Simulation summary

We ran r2SCAN meta-GGA on ScCoIrB2 (No. 119) and found that its field gradient Vzz (Ir) is 21.5 ×10²¹ V/m², its field gradient's asymmetry (Ir) is 0.00, its quadrupole coupling size (Ir) is 425 MHz and its highest NQR line (Ir) is 212 MHz.

We ran r2SCAN meta-GGA on HgCrTeO6 (C2/c) and found that its field gradient Vzz (Hg) is -47.2 ×10²¹ V/m², its field gradient's asymmetry (Hg) is 0.43, its quadrupole coupling size (Hg) is 442 MHz and its highest NQR line (Hg) is 228 MHz.